DFT results

Compound	Space group	experimental value	Functional	Remark	net spin moment [μB/atom]
La9Ru4In5	I4/mmm	-	r2SCAN	-	0.0
TmCuSi	P63/mmc	saturation moment per atom = 2.03 μB (Ni2In type)	r2SCAN	4f moments left out	0.0